Calculations on trigonal Sr$_2$NiF$_6$ (P$\bar{3}$, No. 147) with r2SCAN+U+rVV10 (remark: the magnetic order is undecided) yield a max. atomic moment of 1.75 Bohr magnetons, a saturation magnetization of 0.20 T and a lowest energy among non-FM spin configurations, referenced to FM of 0.0 meV per magnetic atom.